First-principles data

With r2SCAN molecular dynamics, we obtain for one impact of a neutral 5 eV H atom on clean monoclinic HfO2(-111) surface (0° off-normal, 0 K slab, initial line of flight 0.80 Å from O (z = 1.2 Å) and 1.59 Å from Hf (z = 1.2 Å), depth z positive into the slab from the outermost host atom) (remark: the total energy wasn't well conserved; one trajectory, not a mean) an instantaneous projectile kinetic energy (t = 0.3 fs) of 5.05 eV, an instantaneous projectile kinetic energy (t = 2.3 fs) of 5.10 eV, an instantaneous projectile kinetic energy (t = 4.3 fs) of 5.12 eV, an instantaneous projectile kinetic energy (t = 6.3 fs) of 4.92 eV, an instantaneous projectile kinetic energy (t = 8.5 fs) of 3.95 eV and an instantaneous projectile kinetic energy (t = 11.7 fs) of 1.78 eV.

With r2SCAN molecular dynamics, we obtain for one impact of a neutral 50 eV Ar atom on clean Si(100) (p(2×2), buckled dimers) (off-normal angle 30°, line of incidence missing the top Si by 0.69 Å and Si at 1.4 Å below the top by 1.27 Å, substrate at 0 K, z measured downward from the highest host atom, z < 0 above) (remark: one trajectory, not a mean) an instantaneous projectile kinetic energy (t = 24.8 fs) of 14.77 eV, an instantaneous projectile kinetic energy (t = 32.3 fs) of 13.36 eV, an instantaneous projectile kinetic energy (t = 94.3 fs) of 1.33 eV, an instantaneous projectile kinetic energy (t = 229.3 fs) of 1.33 eV, an instantaneous projectile kinetic energy (t = 376.3 fs) of 0.75 eV and an instantaneous projectile kinetic energy (t = 520.3 fs) of 1.06 eV.

With r2SCAN molecular dynamics, we obtain for one impact of a neutral 50 eV Ar atom on rearranged form of amorphous Si3N4 with NH2 and NH (incident at 75° from the normal, on a line that passes 0.93 Å from H 0.8 Å below the top and 1.55 Å from N 1.4 Å below the top, slab at 0 K, depths below the host's highest atom, negative above it) (remark: one trajectory, not a mean; a learned potential made the glass) an instantaneous projectile kinetic energy (t = 22.6 fs) of 40.48 eV, an instantaneous projectile kinetic energy (t = 27.2 fs) of 41.13 eV, an instantaneous projectile kinetic energy (t = 54.4 fs) of 42.33 eV, an instantaneous projectile kinetic energy (t = 81.6 fs) of 41.69 eV, an instantaneous projectile kinetic energy (t = 108.7 fs) of 41.26 eV and an instantaneous projectile kinetic energy (t = 135.8 fs) of 41.57 eV.